First-principles data

When Rh on Ga's site in GaAl3P4 (space group P-43m) (an ordered alloy) is calculated with DFT (r2SCAN) (remark: this charge state isn't settled), the distance between Rh and its nearest neighbor P in the 0 charge state is 2.33 Å and the Rh dopant offset from the lattice site at q = 0 is 0.00 Å. We ran hybrid DFT (HSE06) on Rh on the In site (Rh_In) in ordered In0.25Al0.75P (space group P-43m, cubic) (ordered phase of the alloy) and found that its distance between Rh and its nearest neighbor P in the +2 charge state is 2.28 Å, its Rh dopant offset from the lattice site at q = +2 is 0.02 Å, its distance between Rh and its nearest neighbor P in the +1 charge state is 2.30 Å, its Rh dopant offset from the lattice site at q = +1 is 0.08 Å, its distance between Rh and its nearest neighbor P in the 0 charge state is 2.33 Å and its Rh dopant offset from the lattice site at q = 0 is 0.01 Å.